With LAK on r²SCAN geometries, we obtain for an O atom (bonded to 2 Ga and 1 Zn; to 1 In and 2 Ga without the defect; 1.88 Å from the defect) at interstitial H (charge -1; as a hydroxyl; nearest metals Zn at 2.2 Å, In at 2.5 Å, In at 2.7 Å, Ga at 3.3 Å and Ga at 3.3 Å) in In-Ga-Zn oxide (amorphous, 3:1:2 metal atomic ratio) (remark: such values missed their lab check; a learned potential made the glass; the structure isn't a minimum in HSE06; it may ionize in a larger cell; metals trap two of the electrons, and in HSE06 such forms are almost never as stable as charge +1; includes a lasting rearrangement of the glass) a ¹⁷O quadrupole coupling C_Q (eQV_zz/h) of 3.92 MHz. With binary-encounter-Bethe (BEB) theory on Hartree-Fock orbitals with an ωB97M-V threshold, we obtain for gaseous c-C4H7F (name: fluorocyclobutane) (remark: not checked against measurements) a total ionization cross section at an incident electron energy of 100 eV of 10.3 Å², a total ionization cross section at an incident electron energy of 200 eV of 8.53 Å², a total ionization cross section at an incident electron energy of 500 eV of 5.16 Å² and a total ionization cross section at an incident electron energy of 1000 eV of 3.16 Å². Calculations on a substitutional N impurity at the C site paired with the Si vacancy in 4H-SiC (polytype 4H, defect charge -1, total spin 1, occupying hexagonal carbon and quasicubic silicon lattice sites, point group close to Cs) with DD-PBE0 on HSE06 geometries yield a sum of C atomic spin populations of 1.88 electrons, a sum of N atomic spin populations of 0.00 electrons and a sum of Si atomic spin populations of 0.12 electrons. With PBEsol on HSE06 geometries, we obtain for a substitutional F impurity at the O site paired with a substitutional N impurity at the O site in monoclinic HfO2 (P21/c, no. 14) (charge +1, spin 1/2, on the O site with 3 Hf at a mean 2.08 Å and the O site with 3 Hf at a mean 2.08 Å, about C1 symmetry, nucleus: Hf with 6 O at 2.04 to 2.23 Å and 1 N at 2.12 Å, 2.12 Å from the atom with the most spin) (remark: this charge is never the stable one) a spin density integrated over the atom's Voronoi cell of -0.003 electrons. With BEEF-vdW + harmonic transition-state theory on rescaled rev-vdW-DF2 geometries and vibrations, we obtain for outward diffusion of B at the Si-terminated CoSi2(111) surface (2.0 B atoms/nm², from its most stable site up to 2.58 Å deep to that on the surface) (remark: not checked against measurements; the thin clean slab is slightly more stable with its upper planes slid; metastable, as a structure with a displaced host atom lies over 1 eV lower) a log₁₀ k (T = 200 °C, k in s⁻¹) of 9.5, a log₁₀ k (T = 300 °C, k in s⁻¹) of 10.1 and a log₁₀ k (T = 400 °C, k in s⁻¹) of 10.5. With DD-r²SCAN, we obtain for a substitutional Cr impurity at the Hf site in ordered Hf0.5Zr0.5O2 (Pc, no. 7) (ordered alloy, ground-state structure in each charge state) (remark: not checked against measurements) a charge-state transition level (1-/0) referenced to the VBM of 1.82 eV, a pressure coefficient of ε(0/-1) − EV of 12 meV/GPa and a pressure coefficient of EC − ε(0/-1) of 2 meV/GPa. With HSE06 on r²SCAN geometries, we obtain for a Zn atom (bonded to 4 O; to 5 O without the defect; 2.48 Å from the defect) at an O vacancy (charge +2; the missing O was bonded to 1 In and 3 Zn; nearest metals In at 1.6 Å, Zn at 2.5 Å, Zn at 2.5 Å, Zn at 2.7 Å and Ga at 3.0 Å) in In-Ga-Zn oxide (amorphous, 1:1:4 metal atomic ratio) (remark: such values missed their lab check; a learned potential made the glass) a ⁶⁷Zn NMR quadrupolar coupling parameter C_Q of 40.4 MHz. With B2GP-PLYP-D3(BJ)//ωB97X-D3(BJ), we obtain for the gas-phase ion-pair formation e⁻ + SiH2(OSiH3) → SiH(OSiH3)⁺ + H⁻ + e⁻ (remark: not checked against measurements) a thermochemical threshold at 0 K of 10.17 eV. Calculations on the band of the bend of SiH bonded to three Si (2 modes per cell) at the reacting site after the step Si-H* + MoO2Cl2 → Si-MoO2Cl* + HCl on hydrogen-terminated silicon (100)-(2×1) with one hydrogen atom at each end of every dimer (slab model with a cell area of 1.2 nm²) with r²SCAN+rVV10 (remark: the product may have lower forms) yield a harmonic frequency ω of the band's lowest-frequency mode of 611 cm-1 and a maximum harmonic wavenumber among the band's modes of 632 cm-1. With r2SCAN meta-GGA, we obtain for substitutional Al on Ti sites at the (113) twin boundary of C54-TiSi2 (solute on the titanium site, offset 3.5 Å from the boundary plane, 0.72 nm² of GB area per solute, lattice constants a < b < c) (remark: not checked against measurements) an impurity segregation energy with respect to a substitutional lattice site in bulk TiSi2 (negative if bound) of -0.26 eV. Calculations on MoO2Cl2 adsorbed on a full inhibitor layer of bis(dimethylamino)dimethylsilane (bound by SiMe2(NMe2)2 + H* → SiC4H12N* + C2H7N; 2.3 per nm²), less one molecule per cell, on hydroxylated (-111) surface of monoclinic ZrO2, with 4.5 bridging OH groups per nm² (1.33 nm² periodic slab model) with optB88-vdW//r²SCAN+rVV10 (remark: not checked against measurements) yield a molecular adsorption energy, E(surface + molecule) − E(surface) − E(molecule) of -2.58 eV. With HISS, we obtain for an O vacancy near the interface of amorphous Al2O3 on amorphous SiO2 (6.1 Å into the amorphous SiO2 from interface 1, total charge 0, reaction: among the atoms of Si-Si + H2, a step that breaks H-H and forms Si-H and Si-H) (remark: one path at one site in one model; may include a change elsewhere in the stack; not checked against measurements) an energy of the reaction-path starting point relative to the neutral site and H2 at infinite separation of 0.00 eV and a FS energy referenced to the separated reactants, neutral site and gas-phase H2 of -3.25 eV. Calculations on La-doped layered hexagonal Al0.75Sc0.25N (8.33% of cation sites, layers held flat) (in-plane cell vectors of the wurtzite phase's (0001) plane scaled by 0% biaxial strain, one special quasi-random Al32Sc12La4N48 cell) with r²SCAN+rVV10 yield a volume/cation of 22.06 Å^3, a c/a lattice parameter ratio of 1.428 and an average biaxial film stress σf (compressive negative) of -23.1 GPa. With ωB97M-V//r²SCAN+rVV10, we obtain for the reaction O-H* + Hf(NMe2)4 → O-Hf(NMe2)3* + HNMe2 (Hf(NMe2)4 = tetrakis(dimethylamido)hafnium) at a full inhibitor layer of butylphosphonic acid (bound by BuPO3H2 + OH* → PC4H10O3* + H2O; 0.7 per nm²) on methylated a-SiO2 representing SiOCH, with surface densities of 2.8 nm⁻² for Si-CH3 and 1.4 nm⁻² for OH (1.45 nm² periodic slab model) (remark: not checked against measurements; one patch of a glass that a learned potential made; the slab may have a lower form; the top may be a constrained point on the way into the layer) an energy of the transition state with respect to the separated reactants of -0.37 eV. Calculations on fluorine atom adsorbed on the clean (100) facet of ZrN (at an adsorbate coverage of 0.73 per square nanometre) with vdW-DF2 (remark: the same calculation in r2SCAN+rVV10 missed its lab check) yield an adsorbate binding energy Eb (more negative = stronger binding) of -6.16 eV and a ΔE_ads relative to ½ F2(g) of -5.24 eV. With transition-state theory on rev-vdW-DF2, we obtain for an isolated Ni adatom on clean Ta-terminated θ-TaN(0001) (remark: the same calculation in r2SCAN+rVV10 missed its lab check on barriers) a per-path rate constant for hopping in the lowest-barrier direction at 25 °C of 3.1e+06 s⁻¹, a per-path rate constant for hopping in the lowest-barrier direction at 100 °C of 4.9e+07 s⁻¹, a per-path rate constant for hopping in the lowest-barrier direction at 250 °C of 1.2e+09 s⁻¹ and a per-path rate constant for hopping in the lowest-barrier direction at 400 °C of 6.6e+09 s⁻¹. Calculations on the etch step NF3(g) → 2 F (each on 3 Co) + NF (on 3 Co) (NF3 breaking its N-F bond) on Co (0001) surface, no adsorbates (in-plane supercell area: 0.84 nm2) with RPBE//r²SCAN+rVV10 (remark: not checked against measurements) yield an activation barrier relative to the adsorbed state of 0.02 eV, an ETS − E_separated reactants of 0.39 eV, an activation barrier in the reverse direction of 4.91 eV and an overall activation barrier (maximum energy increase from any state to a subsequent one) of 0.39 eV. With LAK on r²SCAN geometries, we obtain for an O atom (neighbours Ga at 1.93 Å (which has 5 O), Ga at 2.09 Å (5 O), In at 2.14 Å (5 O); H at 1.77 Å; 1.78 Å from the defect) at an O vacancy holding one H (charge 0; as H on metal; the missing O was bonded to 1 In, 1 Ga and 1 Zn; nearest metals Ga at 1.6 Å, In at 1.8 Å, Ga at 2.6 Å, Ga at 3.5 Å and Ga at 3.6 Å) in am-InGaZnO4 (remark: not checked against measurements; a learned potential made the glass; the structure isn't a minimum in HSE06; this form is never the stable one in HSE06) an oxygen-17 isotropic hyperfine coupling (HFC) of -37.4 MHz, a ¹⁷O hyperfine tensor eigenvalue closest to zero of -27.4 MHz, a ¹⁷O hyperfine principal value (intermediate in magnitude) of -27.8 MHz and a principal ¹⁷O hyperfine coupling constant of largest magnitude of -57.1 MHz. Calculations on a Zn atom (bonded to 5 O; 2.75 Å from the defect) at interstitial H (charge +1; as a hydroxyl; nearest metals Zn at 2.6 Å, Zn at 2.6 Å, In at 2.6 Å, Zn at 2.8 Å and Zn at 2.8 Å) in In-Ga-Zn oxide (amorphous, 5:1:6 metal atomic ratio) with HSE06 on r²SCAN geometries (remark: such values missed their lab check; a learned potential made the glass; includes a lasting rearrangement of the glass) yield a ⁶⁷Zn NMR quadrupolar coupling parameter C_Q of 11.2 MHz. With scalar-relativistic CCSD(T), we obtain for an isolated system of one neutral lithium atom and one neutral sodium atom (collision: head-on, energy: CM frame, electronic state: lowest found) (remark: not checked against measurements) an internuclear separation at closest approach for E = 1 eV of 1.705 Å, an internuclear separation at closest approach for E = 3 eV of 1.382 Å, an internuclear separation at closest approach for E = 10 eV of 1.037 Å, an internuclear separation at closest approach for E = 30 eV of 0.792 Å, an internuclear separation at closest approach for E = 100 eV of 0.553 Å and an internuclear separation at closest approach for E = 300 eV of 0.3318 Å. With r²SCAN+rVV10, we obtain for (benzene)(1,3-cyclohexadiene)ruthenium adsorbed on a full inhibitor layer of (dimethylamino)trimethylsilane (bound by SiMe3(NMe2) → SiC5H14N* + ½ H2; 1.9 per nm²) on bare Ru(0001) (1.57 nm² cell) a nearest molecule-to-inhibitor H-H distance of 2.11 Å, a height of the precursor's Ru relative to the undisturbed layer's topmost non-H atom of 2.6 Å and a net molecular charge in the adsorbed state (Bader partitioning) of 0.00 e. Calculations on Ta6Zn7 (R-3m) (r2SCAN structure) with LAK yield a ⟨vF⟩ of 3.62 ×10⁵ m/s. Calculations on gaseous InMe2(NSi2H6)⁺ (doublet, cation of: (disilylamido)dimethylindium) with ωB97X-D3(BJ) yield a Hirshfeld atomic charge of In of 0.73 e, a Hirshfeld charge q(CH3) of each methyl ligand of -0.05 e, a Hirshfeld charge on the disilylamido ligand of 0.36 e, a spin population (Hirshfeld) of the indium atom of 0.01, a Hirshfeld spin population on each methyl ligand of 0.01 and a Hirshfeld spin population on the disilylamido ligand of 0.97. Calculations on the Al-O bond-breaking reaction in wet etching of Al silicate (cluster model [Al(OH)3-OSi(OH)3]⁻) by aqueous HCl (reactants plus 3 explicit H2O, preformed etchant complex conc. 1 M, incoming group attaches to the metal first) with ωB97M-V/SMD//B3LYP-D4 (remark: this method missed its lab check; includes the metal's uptake of water; the metal may hold too few waters; forms with a further bridge, which can be much lower, were left out) yield an electronic energy ΔE of the prereaction complex referenced to the free reactants of -106.8 kJ mol⁻¹, a TS1 electronic energy relative to infinitely separated reactants (Al-Cl bond forming, H transferring) of -48.2 kJ mol⁻¹, an electronic energy, with respect to the isolated reactants, of the intermediate with the bond unbroken and a new group other than H2O bound to the metal centre of -59.9 kJ mol⁻¹, an Eel(TS2, Al–O cleavage) − Eel(separated reactants) of -53.9 kJ mol⁻¹ and an electronic energy of the post-reaction complex with respect to the separated reactants of -75.5 kJ mol⁻¹.